Within r²SCAN, an ordered alloy with Mn substituting for 1 of 16 Mo atoms in molybdenum in Im-3m, no. 229 (neutral Mo15Mn supercell, space group Pm-3m, uniaxial tension along [100], transverse stresses relaxed) is found to have a tensile stress (true) at 1% extension of 3.59 GPa, a tensile stress (true) at 2.5% extension of 8.58 GPa, a tensile stress (true) at 5% extension of 15.8 GPa, a tensile stress (true) at 7.5% extension of 21.7 GPa, a tensile stress (true) at 10% extension of 25.9 GPa and a tensile stress (true) at 12.5% extension of 27.7 GPa.